DFT results

## the gas-phase dissociative ionization e⁻ + GeMe3(iPr) → GeMe2(iPr)⁺ + CH3 + 2 e⁻
PBE0-D3(BJ)//ωB97X-D3(BJ) results
remark: not checked against measurements
0 K thermochemical limit for the reaction: 9.49 eV

## Br-atom loss on electron ionization of gaseous RuOBr (products: RuO⁺ + Br + 2 e⁻)
ωB97M-V//ωB97X-D3(BJ) results
remark: not checked against measurements; a ground state's spin is unsure
0 K thermochemical limit for the reaction: 11.38 eV

## the gas-phase dissociative electron attachment e⁻ + AlH2(OSiH3) → AlH(OSiH3)⁻ + H
PBE0-D3(BJ)//ωB97X-D3(BJ) results
remark: not checked against measurements
0 K thermochemical limit for the reaction: 2.11 eV

## gas-phase dissociative ionization e⁻ + SiI(NMe2) → SiI + NMe2⁺ + 2 e⁻
r2SCAN-D4//ωB97X-D3(BJ) results
remark: not checked against measurements; a ground state's spin is unsure; the ion is taken intact, though it has a lower isomer
0 K thermochemical limit for the reaction: 12.27 eV

## gas-phase dissociative electron attachment e⁻ + Ta(NtBu)Br2 → TaBr2⁻ + NtBu
r2SCAN-D4//ωB97X-D3(BJ) results
remark: not checked against measurements; a ground state's spin is unsure
0 K thermochemical limit for the reaction: 4.73 eV

## formation of the PO2⁺/OH⁻ ion pair in electron collisions with free PO2(OH) molecules
ωB97M-V//ωB97X-D3(BJ) results
remark: not checked against measurements
0 K thermochemical limit for the reaction: 13.64 eV

## gas-phase dissociative ionization e⁻ + nPrNH2 → CH3CH2CHNH2 + H⁺ + 2 e⁻, parent molecule: propylamine
ωB97M-V//ωB97X-D3(BJ) results
0 K thermochemical limit for the reaction: 17.30 eV

## dissociative electron attachment to gas-phase C3H6 producing C2H3⁻ and CH3, parent molecule: propene
B2GP-PLYP-D3(BJ)//ωB97X-D3(BJ) results
remark: not checked against measurements
0 K thermochemical limit for the reaction: 3.64 eV

## F-atom loss on electron ionization of gaseous PF2Br (products: PFBr⁺ + F + 2 e⁻)
B2GP-PLYP-D3(BJ)//ωB97X-D3(BJ) results
remark: not checked against measurements
0 K thermochemical limit for the reaction: 13.75 eV

## ionizing electron–Al(PH3) collision yielding PH3⁺ + Al + 2e in the gas phase
r2SCAN-D4//ωB97X-D3(BJ) results
remark: not checked against measurements
0 K thermochemical limit for the reaction: 10.14 eV

## process C3F6(g) + e⁻ → CF3CCF2⁺(g, rearranged) + F(g) + 2e⁻, parent molecule: hexafluoropropene
B2GP-PLYP-D3(BJ)//ωB97X-D3(BJ) results
remark: this method's mean absolute error is over its lab check's limit
0 K thermochemical limit for the reaction: 12.73 eV

## gas-phase dissociative electron attachment e⁻ + SnMe → Sn⁻ + CH3
ωB97M-V//ωB97X-D3(BJ) results
remark: not checked against measurements
0 K thermochemical limit for the reaction: 1.15 eV

## the gas-phase dissociative ionization e⁻ + N2H → N2⁺ + H + 2 e⁻, parent molecule: diazenyl radical
B2GP-PLYP-D3(BJ)//ωB97X-D3(BJ) results
remark: not checked against measurements; the neutral has a lower form
0 K thermochemical limit for the reaction: 15.16 eV

## the gas-phase dissociative ionization e⁻ + MoMeCl2 → MoMeCl⁺ + Cl + 2 e⁻
CCSD(T)//ωB97X-D3(BJ) results
remark: not checked against measurements
0 K thermochemical limit for the reaction: 12.15 eV

## H-atom loss on electron ionization of gaseous SiHBr (products: SiBr⁺ + H + 2 e⁻)
CCSD(T)//ωB97X-D3(BJ) results
remark: not checked against measurements
0 K thermochemical limit for the reaction: 10.34 eV

## dissociative electron attachment to gas-phase MnO3Cl yielding MnO3⁻ + Cl
CCSD(T)//ωB97X-D3(BJ) results
remark: not checked against measurements; some of this molecule's thresholds have a large triples correction
0 K thermochemical limit for the reaction: -0.79 eV

## gas-phase dissociative ionization e⁻ + Hmmp → mmp + H⁺ + 2 e⁻, parent molecule: 1-methoxy-2-methyl-2-propanol, mmp: 1-methoxy-2-methyl-2-propoxyl radical
B2GP-PLYP-D3(BJ)//ωB97X-D3(BJ) results
remark: this method's mean absolute error is over its lab check's limit
0 K thermochemical limit for the reaction: 18.07 eV

## SnCl + I⁻ channel of DEA to gaseous SnClI
ωB97M-V//ωB97X-D3(BJ) results
remark: not checked against measurements
0 K thermochemical limit for the reaction: -0.34 eV

## formation of the HfCl3⁺/CF3⁻ ion pair in electron collisions with free Hf(CF3)Cl3 molecules
ωB97M-V//ωB97X-D3(BJ) results
remark: not checked against measurements
0 K thermochemical limit for the reaction: 9.17 eV

## dissociative electron attachment to gas-phase W(O)H2 yielding WH2⁻ + O
ωB97M-V//ωB97X-D3(BJ) results
remark: not checked against measurements
0 K thermochemical limit for the reaction: 6.80 eV

## gas-phase ion-pair formation e⁻ + Sn(OH)(dmap) → Sn(dmap)⁺ + OH⁻ + e⁻, dmap: 1-dimethylamino-2-propoxo
B2GP-PLYP-D3(BJ)//ωB97X-D3(BJ) results
remark: not checked against measurements
0 K thermochemical limit for the reaction: 7.69 eV

## WO2 + O⁻ channel of DEA to gaseous WO3
r2SCAN-D4//ωB97X-D3(BJ) results
remark: not checked against measurements
0 K thermochemical limit for the reaction: 4.88 eV

## the gas-phase dissociative electron attachment e⁻ + TaO(OH) → Ta(OH)⁻ + O
CCSD(T)//ωB97X-D3(BJ) results
remark: not checked against measurements
0 K thermochemical limit for the reaction: 7.69 eV

## gas-phase dissociative electron attachment e⁻ + SiH2(iPr) → SiH(iPr)⁻ + H
B2GP-PLYP-D3(BJ)//ωB97X-D3(BJ) results
remark: not checked against measurements
0 K thermochemical limit for the reaction: 2.07 eV